## perovskite PbTiO3, (111) film at 0% biaxial strain, space group Cm
HSE06 on r2SCAN+rVV10 geometries results
remark: not checked against measurements
computed E_gap: 2.9 eV

## Ruddlesden-Popper Sr4Ti3O10 with 1 Sr replaced by La and 1 Ti replaced by Sc per 2 formula units, lowest arrangement found, stress-free, space group P1
HSE06 on r2SCAN+rVV10 geometries results
remark: not checked against measurements; the Ruddlesden-Popper cell can't hold tilts that may lower it
computed E_gap: 3.5 eV

## tetragonal (P42/nmc) phase of HfO2 with cation-site La on 6.25% of cation sites and anion-site H on 3.12% of anion sites, stress-free, one quasi-random Hf30La2O62H2 cell
LDA results
remark: not checked against measurements; the tetragonal cell is distorted, and is tetragonal only on average
computed E_gap (counting any defect levels): 3.8 eV

## PtSSe (S-Pt-Se from the bottom) on GaS bilayer with the GaS layer on AbbA and the PtSSe layer on BaC sites, sites lettered from the bottom, anions in capitals, strained to a common lattice
LDA results
remark: not checked against measurements
computed E_gap: 1.1 eV

## h-BN-like bulk AlN (layers kept flat) with 6.25% of the cations replaced by Ca and 2.08% of the N atoms removed for charge compensation, stress-free, one quasi-random Al45Ca3N47 cell
r2SCAN+rVV10 results
remark: the same calculation in HSE06 missed its lab check
computed E_gap (counting any defect levels): 1.6 eV

## m-phase HfO2 (P21/c) containing scandium at 3.12% and phosphorus at 3.12% of all cations, stress-free, one quasi-random Hf30ScPO64 cell
HSE06 on r2SCAN+rVV10 geometries results
remark: not checked against measurements
computed E_gap (counting any defect levels): 5.8 eV

## wz-GaN with a cation-site Lu concentration of 33.3%, (0001) film at +3% biaxial strain, one quasi-random Ga32Lu16N48 cell, uniform polarization reversal through the layered hexagonal structure
HSE06 on r2SCAN+rVV10 geometries results
computed E_gap (at the transition state): 2.4 eV

## a bilayer of ZrSSe (S-Zr-Se from the bottom) on SnS2 in AbC AbC stacking, sites lettered from the bottom, anions in capitals, strained to a common lattice
LDA results
remark: not checked against measurements
computed E_gap: 0.3 eV

## cation-deficient wurtzite Zn0.67Mg0.33O with 2.08% of cation sites vacant to compensate Si on 2.08% of cation sites, stress-free, one quasi-random Zn30Mg16SiO48 cell
HSE results
remark: this method missed its lab check
computed E_gap (counting any defect levels): 2.7 eV

## titanium-doped HfO2 in the polar Pca2_1 phase, Ti on 6.25% of cation sites, (001) film at 0% biaxial strain, one quasi-random Hf30Ti2O64 cell, uniform polarization reversal with oxygen crossing the cation planes, through Pbcm
HSE06 on r2SCAN+rVV10 geometries results
computed E_gap (at the transition state): 4.7 eV

## polar orthorhombic (Pca21) Hf0.5Zr0.5O2 with uncompensated vacancies on 1.56% of the O sites, (111) film at -2% biaxial strain, one quasi-random Hf16Zr16O63 cell, uniform polarization reversal with oxygen crossing the cation planes, through Pbcm
HSE06 on r2SCAN+rVV10 geometries results
computed E_gap (at the transition state): 2.9 eV

## parallel bilayer of GaSe-type AlS on PtS2 in AbC AbbA stacking, sites lettered from the bottom, anions in capitals, strained to a common lattice
HSE06 on r2SCAN+rVV10 geometries results
remark: not checked against measurements
computed E_gap: 2.3 eV